First-principles data

Ge atom inserted into amorphous SiBCN containing 8% H, charge state +4, ground-state site in each structural model, averaged over models by r2SCAN meta-GGA (remark: the glass is a bond-switching model; the guest binds to a flaw of the glass in some cells; charge or spin leaves the guest in some cells) → Bader charge of Ge 1.33 e, net spin moment 0.0 μB
Ge on Ni's site in amorphous Ni55W45, mean over sites by r2SCAN meta-GGA (remark: a learned potential made the glass) → Bader charge of Ge -0.27 e, Bader volume of Ge 13.5 Å³, magnetic moment of Ge 0 μB, distance from Ge to its nearest atom 2.32 Å
Si0.5Ge0.5(100)-(2×1), with one Cl on each dimer atom, surface Ge atom (bonded to 2 Si and Ge, and to Si of the adsorbate; 1.9 Å below the adsorbate-free surface's top heavy atom) beside reacted Si2H6 (split into ClH3Si (with Cl from the slab, with no bond to the surface) and SiH3 (on Ge)), coverage 0.82 per nm² by r2SCAN on r2SCAN+rVV10 geometries (remark: one random arrangement of the alloy; other products may be lower) → Bader charge of Ge (ground state) -0.33 e, Bader charge of Ge (with the core hole, counting its charge) -0.94 e
H–Ge(100)(2×1) with one Ge–H bond per dimer atom, surface Ge atom (bonded to 3 Ge, and to Si of the adsorbate; 0.1 Å above the adsorbate-free surface's top heavy atom) beside the adsorbed product of the step Ge-H* + SiH(NMe2)3 → Ge-SiH(NMe2)2* + HNMe2, surface concentration Γ = 0.78 nm⁻² by r2SCAN on r2SCAN+rVV10 geometries (remark: the product may have lower forms) → Bader charge of Ge (ground state) -0.18 e, Bader charge of Ge (with the core hole, counting its charge) -0.64 e
interstitial Ge atom in organosilicate glass (SiCOH) with one methyl per three Si atoms, q = 0, mean over supercells by r2SCAN meta-GGA (remark: the glass is a bond-switching model) → Bader charge of Ge (at the start of migration) 1.06 e, net spin moment (at the start of migration) 0.0 μB, distance from Ge to its nearest atom (at the start of migration) 1.57 Å, strain energy of the glass (at the start of migration) 6.46 eV
RuTi (space group Pm-3m), Ge migration by the vacancy mechanism, on Ti's site, paired with a vacancy of Ti by r2SCAN meta-GGA → Bader charge of Ge (in the lowest state) -0.01 e, magnetic moment of Ge (in the lowest state) 0 μB, relaxation volume (in the lowest state) -8.3 Å³, shortest Ge-Ru distance (in the lowest state) 2.62 Å, shortest Ge-Ti distance (in the lowest state) 3.01 Å
β-Ga2O3 (space group C2/m), Be on Ga's site next to Ge on Ga's site, charge 0, on the Ga site with 4 O at 1.84 to 1.87 Å, atom: Ge with 4 O at 1.76 to 1.79 Å, part of the defect by r2SCAN meta-GGA → Bader charge of Ge (ground state) 2.44 e
alpha-quartz germania (space group No. 152), F_{O}–F_{O} center, q = 0 by r2SCAN meta-GGA → Bader charge of Ge (one atom 0.4 Å from the defect's centre) 1.94 e, Bader charge of O (one atom 1.9 Å from the defect's centre) -1.23 e, Bader charge of O (one atom 2.1 Å from the defect's centre) -1.24 e, Bader charge of Ge (one atom 2.1 Å from the defect's centre) 1.94 e, Bader charge of O (one atom 3.3 Å from the defect's centre) -1.25 e, Bader charge of O (one atom 3.4 Å from the defect's centre) -1.25 e
NiSi₂ (nickel disilicide) (space group No. 225), germanium diffusing interstitially by r2SCAN meta-GGA → Bader charge of Ge (in the lowest state) 0.00 e, magnetic moment of Ge (in the lowest state) 0 μB, relaxation volume (in the lowest state) 29.9 Å³, shortest Ge-Ni distance (in the lowest state) 2.37 Å, shortest Ge-Si distance (in the lowest state) 2.39 Å
Cu (copper) (space group No. 225), Ge_{Cu}, 108-atom host supercell by r2SCAN meta-GGA → Bader charge of Ge -0.02 e, shortest Ge-Cu distance 2.55 Å, displacement of Ge off the lattice site 0.00 Å, coordination number of Ge 12, relaxation volume 3.5 Å³, isotropic value of the elastic dipole tensor 3.5 eV